Calculated properties

r2SCAN+rVV10 gives Ru(EtCp)2 adsorbed on bare Si0.5Ge0.5(100), with buckled dimers (p(2×2)) (non-dissociative adsorption, θ = 0.82 nm⁻²) (remark: partly dissociated, with a bond stretched by over 18%; one random arrangement of the alloy) a molecular deformation energy on adsorption of 6.08 eV, an adsorbate-surface interaction energy relative to the deformed fragments of -8.73 eV and an Ec^nl contribution to E_ads of -0.87 eV.